[r2SCAN+rVV10] NiCp2 adsorbed on Si(100)-(2×1), with one OH and one H on each dimer, and every OH on the same side of the row, coverage 0.85 per nm², reacted: 2 of its C on 1 Si, inserted into a surface bond, and in the adsorbate 2 Ni-C bonds opened, and in the surface 1 Si-Si bond opened (remark: not checked against measurements; other products may be lower): adsorption energy of the reacted state relative to the gas-phase molecule (negative if exothermic) = -0.93 eV
[HSE06-D3//r2SCAN+rVV10] SiHMe3 adsorbed on amorphous Si3N4 with 4.3 NH2 and 4.3 NH per nm², coverage 0.86 per nm², reacted: split into SiC3H9 (on N) and H (on Si), 1 Si-H bond opened (remark: not checked against measurements; one small patch, and a learned potential made the glass; the surface is metastable, as it has a lower form; other products may be lower): adsorption energy of the reacted state relative to the gas-phase molecule (negative if exothermic) = -0.77 eV
[ωB97M-V//r2SCAN+rVV10] adsorbed CF2 on CH3-terminated amorphous SiO2, with 4.1 CH3 per nm² bonded to surface Si, coverage 0.69 per nm², reacted: CHF2 (with H from the surface, on C) (remark: not checked against measurements; one small patch, and a learned potential made the glass; other products may be lower): adsorption energy of the reacted state relative to the gas-phase molecule (negative if exothermic) = -2.61 eV
[vdW-DF2] PhSH adsorbed on bare W(110), coverage 0.88 per nm², reacted: split into C6H5S (on W) and H (on W), 1 S-H bond opened (remark: the same calculation in r2SCAN+rVV10 missed its lab check; other products may be lower): adsorption energy of the reacted state relative to the gas-phase molecule (negative if exothermic) = -2.65 eV
[r2SCAN+rVV10] NF3 adsorbed on the fluorinated wurtzite ZnO(10-10) surface with a surface F density of 11.9 nm⁻², coverage 0.75 per nm², reacted: split into NO (with O from the surface, unbound) and 3 × F (on Zn), 3 F-N bonds opened (remark: not checked against measurements; the surface is metastable, as it has a lower form; other products may be lower): adsorption energy of the reacted state relative to the gas-phase molecule (negative if exothermic) = -4.60 eV
[ωB97M-V//r2SCAN+rVV10] HCl on a GaN(0001) slab with NH2 on three out of four top Ga atoms and NH3 on the others, coverage 0.95 per nm², reacted: split into Cl (unbound) and H (on N), 1 Cl-H bond opened (remark: not checked against measurements; the slab has an unscreened polarization field; other products may be lower): adsorption energy of the reacted state relative to the gas-phase molecule (negative if exothermic) = -1.02 eV
[vdW-DF2] SiH3(NMe2) on the adsorbate-free Ti(0001) surface, coverage 0.84 per nm², reacted: split into SiC2H6N (on Ti) and 3 × H (on Ti), 3 Si-H bonds opened (remark: the same calculation in r2SCAN+rVV10 missed its lab check): adsorption energy of the reacted state relative to the gas-phase molecule (negative if exothermic) = -3.90 eV
[vdW-DF2] O2 adsorbed on TiN(111) with a full monolayer of O at the next N lattice sites and 1/3 ML H bonded to the O, coverage 1.08 per nm², reacted: O2H (with H from the surface, on Ti) (remark: not checked against measurements; an idealized termination; other products may be lower): adsorption energy of the reacted state relative to the gas-phase molecule (negative if exothermic) = -3.39 eV
[ωB97M-V//r2SCAN+rVV10] GaMe3 adsorbed on fluorinated bixbyite In2O3(111), with 10.1 F per nm², coverage 0.56 per nm², reacted: split into GaC2H6 (on F) and CH3 (on In), 1 Ga-C bond opened (remark: not checked against measurements; one of several forms of this termination; other products may be lower): adsorption energy of the reacted state relative to the gas-phase molecule (negative if exothermic) = -2.49 eV
[r2SCAN+rVV10] AlEt3 adsorbed on Ge(100)-(2×1), with one Cl on each dimer atom, coverage 0.78 per nm², reacted: split into AlC4H10Cl (with Cl from the surface, on Cl) and C2H5 (on Ge), 1 Al-C bond opened (remark: not checked against measurements; counts from the monomer, though the vapour can be largely dimers; other products may be lower): adsorption energy of the reacted state relative to the gas-phase molecule (negative if exothermic) = -2.02 eV
[RPBE-D3//r2SCAN+rVV10] F2 adsorbed on 4H-SiC(0001), with one H on each top Si atom, coverage 1.02 per nm², reacted: split into F (on Si) and HF (with H from the surface, unbound), 1 F-F bond opened (remark: not checked against measurements; other products may be lower): adsorption energy of the reacted state relative to the gas-phase molecule (negative if exothermic) = -6.77 eV
[rev-vdW-DF2] SiI4 on clean NiSi(010) (Pnma setting, b the shortest axis), coverage 0.89 per nm², reacted: split into SiI2 (on Ni and Si) and 2 × I (on Ni and Si), 2 I-Si bonds opened (remark: not checked against measurements; the thin slab distorts; the surface is metastable, as it has a lower form; other products may be lower): adsorption energy of the reacted state relative to the gas-phase molecule (negative if exothermic) = -3.92 eV
[vdW-DF2] SiH3(NiPr2) on an otherwise clean Cu(111) surface, coverage 1.14 per nm², reacted: split into SiC6H16N (on Cu) and H (on Cu), 1 Si-H bond opened (remark: the same calculation in r2SCAN+rVV10 missed its lab check; other products may be lower): adsorption energy of the reacted state relative to the gas-phase molecule (negative if exothermic) = -0.18 eV
[RPBE-D3//r2SCAN+rVV10] PCl3 adsorbate on a bare α-Al2O3(0001) slab, coverage 0.73 per nm², reacted: split into P (on O) and 3 × Cl (on Al), 3 P-Cl bonds opened (remark: not checked against measurements; other products may be lower): adsorption energy of the reacted state relative to the gas-phase molecule (negative if exothermic) = -4.57 eV
[RPBE] Cl2 on an otherwise clean Ru(0001) surface, coverage 0.99 per nm², reacted: split into 2 × Cl (on Ru), 1 Cl-Cl bond opened (remark: the same calculation in r2SCAN+rVV10 missed its lab check): adsorption energy of the reacted state relative to the gas-phase molecule (negative if exothermic) = -4.26 eV
[rev-vdW-DF2//r2SCAN+rVV10] Si2Cl6 adsorbed on amorphous InGaZnO4 with 6.9 OH per nm², coverage 0.86 per nm², reacted: split into Si2Cl5 (on O) and Cl (on Ga), 1 Si-Cl bond opened (remark: not checked against measurements; one small patch, and a learned potential made the glass; the surface is metastable, as it has a lower form; other products may be lower): adsorption energy of the reacted state relative to the gas-phase molecule (negative if exothermic) = -2.12 eV
[HSE06-D3//r2SCAN+rVV10] enol-Hacac(ads) on pristine AlN(10-10), coverage 1.08 per nm², reacted: split into C5H7O2 (on Al and N) and H (on N), 1 O-H bond opened (remark: not checked against measurements; other products may be lower): adsorption energy of the reacted state relative to the gas-phase molecule (negative if exothermic) = -5.21 eV
[rev-vdW-DF2//r2SCAN+rVV10] SiMe3Cl adsorbed on hydroxylated monoclinic HfO2(001), with 7.6 bridging OH per nm², coverage 0.95 per nm², reacted: split into SiC3H9 (on O) and Cl (on Hf), 1 Si-Cl bond opened (remark: not checked against measurements; other products may be lower): adsorption energy of the reacted state relative to the gas-phase molecule (negative if exothermic) = -1.07 eV
[rev-vdW-DF2] SiCl2 adsorbed on bare Mo(110), coverage 0.89 per nm², reacted: split into Si (on Mo) and 2 × Cl (on Mo), 2 Si-Cl bonds opened (remark: the same calculation in r2SCAN+rVV10 missed its lab check; other products may be lower): adsorption energy of the reacted state relative to the gas-phase molecule (negative if exothermic) = -5.25 eV
[optB88-vdW] SiH2(NHtBu)2 adsorbed on bare C54-TiSi2(001), coverage 0.64 per nm², reacted: split into SiC8H21N2 (on Si and Ti) and H (on Si), 1 Si-H bond opened (remark: not checked against measurements; the product may have another structure in this method; the thin slab distorts; the surface is metastable, as it has a lower form; other products may be lower): adsorption energy of the reacted state relative to the gas-phase molecule (negative if exothermic) = -2.35 eV
[vdW-DF2] HfCp(NMe2)3 adsorbed on bare RuO2(110), coverage 0.85 per nm², reacted: its Hf on 3 O and 1 Ru, 2 of its N on 1 Ru, rearranged, and in the adsorbate 5 Hf-C bonds opened and 1 C-N bond formed (remark: the same calculation in r2SCAN+rVV10 missed its lab check; other products may be lower): adsorption energy of the reacted state relative to the gas-phase molecule (negative if exothermic) = -3.91 eV
[r2SCAN+rVV10] Ta(NMe2)5 adsorbed on hydroxylated monoclinic ZrO2(-111), with 4.5 bridging OH per nm², coverage 0.75 per nm², reacted: TaC10H31N5 (with H from the surface, on O) (remark: not checked against measurements; other products may be lower): adsorption energy of the reacted state relative to the gas-phase molecule (negative if exothermic) = -2.00 eV
[HSE06-D3//r2SCAN+rVV10] N2O on defective single-layer MoS2 (unsupported), with 1 in 16 S sites of the top S layer vacant, coverage 0.72 per nm², reacted: split into N2 (unbound) and O (on Mo), 1 N-O bond opened (remark: not checked against measurements; other products may be lower): adsorption energy of the reacted state relative to the gas-phase molecule (negative if exothermic) = -4.84 eV
[r2SCAN+rVV10] AlHMe2 adsorbed on hydroxylated anatase TiO2(001), with 4.7 terminal OH per nm², coverage 0.78 per nm², reacted: split into AlCH3 (on O) and CH4 (unbound), 1 Al-H and 1 Al-C bonds opened and 1 C-H bond formed (remark: not checked against measurements; electrons probably enter the slab's conduction band, so it's sensitive to the cell and method; the real surface's reconstruction is left out; counts from the monomer, though the vapour can be largely dimers; other products may be lower): adsorption energy of the reacted state relative to the gas-phase molecule (negative if exothermic) = -2.86 eV
[RPBE] Br2 over Ir(111) partly covered by a (2×2) O adlayer of one-quarter monolayer in fcc threefold hollows, coverage 0.98 per nm², reacted: split into 2 × Br (on Ir), 1 Br-Br bond opened (remark: not checked against measurements; other products may be lower): adsorption energy of the reacted state relative to the gas-phase molecule (negative if exothermic) = -1.90 eV
[rev-vdW-DF2//r2SCAN+rVV10] tBuOH adsorbed on Si0.5Ge0.5(100)-(2×1), with one H on each dimer atom, coverage 0.82 per nm², reacted: split into C4H9O (on Si) and H (on Ge), 1 O-H bond opened (remark: not checked against measurements; one random arrangement of the alloy; other products may be lower): adsorption energy of the reacted state relative to the gas-phase molecule (negative if exothermic) = -0.87 eV
[vdW-DF2] N2O adsorbed on bare NiAl(110), coverage 1.08 per nm², reacted: split into N2 (on Ni) and O (on Al and Ni), 1 N-O bond opened (remark: the same calculation in r2SCAN+rVV10 missed its lab check; other products may be lower): adsorption energy of the reacted state relative to the gas-phase molecule (negative if exothermic) = -4.08 eV